Simulation summary

Q: What does LDA give for CsIn2 in Imma?
A: The N(E) within ~0.2 eV of EF is 0.813 states/eV per atom.

Q: What does r2SCAN+D3(BJ) give for Ba3Sc2WO9 in P-3m1?
A: The mean atomic volume is 14 Å³/atom.

Q: What does rSCAN give for CuInSb in P4/nmm?
A: The N(E) within ~0.2 eV of EF is 0.391 states/eV per atom.

Q: What does r2SCAN give for ZrVCSi in P-3m1 (constrained to the TiVCSi lattice)?
A: The calculated E_gap is 0.0 eV.

Q: What does HSE06 give for Mg2AuAg in P4/mmm (remark: doubtful: it includes the strain energy of another functional's geometry)?
A: The E_f is -0.4 eV per atom.

Task: estimate the WC result for BaPdHgGa in R3m.
Answer: minimum optical phonon frequency ω_min at the Γ point (imaginary modes negative) 71.82 1/cm

Task: estimate the PBEsol result for SnBi3 in Pmm2.
Answer: minimum optical phonon frequency ω_min at the Γ point (imaginary modes negative) 14.13 1/cm

Task: estimate the PBEsol result for Tl2ZnF4 in I4/mmm.
Answer: orientationally averaged effective hole mass (harmonic average) 1.595 m₀, c11 75.94 GPa, c12 31.73 GPa, c13 30.75 GPa and c33 60.32 GPa

Task: estimate the N12 result for VMnAs in P4/nmm.
Answer: total magnetic moment per atom 0.0 μB/atom

Task: estimate the BEEF-vdW result for Cd2Zn2SeTe3 in P-4m2.
Answer: electron band mass 0.06 m₀

Task: estimate the LDA result for ZnSn5 in Cmmm (remark: doubtful: it relaxed to a cell whose proportions differ from the given one's by over 8%).
Answer: N(E) within ~0.2 eV of EF 0.483 states/eV per atom

Task: estimate the optB88-vdW result for vanadium(V) sulfide (V2S5) in P21/m (remark: doubtful: it includes the strain energy of another functional's geometry).
Answer: E_f -0.7 eV per atom

Task: estimate the PBEsol result for HfV2PtS8 in C2/m.
Answer: D_calc 5.406 g/cm3, average nearest-neighbor distance 2.378 angstrom, lattice parameter a 11.96 angstrom, lattice parameter b 6.578 angstrom, cell parameter along the c axis 6.923 angstrom and ∠(a, c) of the conventional cell 124.3 °

Q: What does PBEsol give for Mg3NiO4 in Pm-3m (uniaxial strain ∥ [110]: +1.5%)?
A: The maximum zone-centre phonon frequency ω_max of the modelled cell is 548.3 1/cm, the highest spin magnetic moment among all atomic sites is 1.286 Bohr magnetons, the E_strain is 1.827 meV/atom and the uniaxial normal stress (compression negative) is 4.231 GPa.

Q: What does r2SCAN+rVV10 give for SnMoS2Te2 in P-6m2?
A: The E_f is -0.3 eV per atom.

Q: What does r2SCAN+SOC give for In2Al2P3Sb in R3m?
A: The mean atomic volume is 25 Å³/atom.